Calculated properties

Compound; Space group; Case; Method; Surface energy per unit area [J m⁻²]
CsPbTlCl₆(112̄0) surface; P312; film 3.6 angstroms in thickness; DFT-r2SCAN; 0.1
Rb₂TiCl₄Br₂(100) surface; I4/mmm; film 10.7 angstroms in thickness; DFT-HSE06; 0.1
IrAl₂(101̄0) surface; P6̄2m; film 6.1 angstroms in thickness; PET-OMAD-S (machine-learned potential); 1.9
SrIrCoO6; P312; (11-20) surface, 10.1 Å film; DFT-PBEsol; 1.0